DFT results

[r²SCAN on HSE06 geometries] C (Fd-3m), W on C's site, charge 0, spin 1, about Td symmetry, nucleus: W with 12 C at 1.86 to 2.59 Å, part of the defect and with the most spin (remark: transition-metal guests' couplings missed their lab check; the orbital term is left out, and may be large; the isotropic part lacks core polarization; in a test radical the isotropic part was over 25% off the all-electron value): axial part b of the tungsten-183 hyperfine interaction (A∥ = a_iso + 2b) = 0.00 MHz
[PBEsol on HSE06 geometries] monoclinic HfO2 (P21/c), La on Hf's site next to W on Hf's site, charge +2, spin 1/2, about C1 symmetry, nucleus: W with 7 O at 1.83 to 2.23 Å, part of the defect, 4.6 Å from the atom with the most spin (remark: transition-metal guests' couplings missed their lab check; the isotropic part lacks core polarization): axial part b of the tungsten-183 hyperfine interaction (A∥ = a_iso + 2b) = 0.03 MHz
[r²SCAN on HSE06 geometries] gallium nitride, tungsten interstitial defect, charge +1, spin 1/2, about Cs symmetry, nucleus: W with 3 N at 1.81 to 2.16 Å and 4 Ga at 2.34 to 2.71 Å, part of the defect and with the most spin (remark: transition-metal guests' couplings missed their lab check; the orbital term is left out, and may be large; the isotropic part lacks core polarization; in a test radical the isotropic part was over 25% off the all-electron value): axial part b of the tungsten-183 hyperfine interaction (A∥ = a_iso + 2b) = 9.17 MHz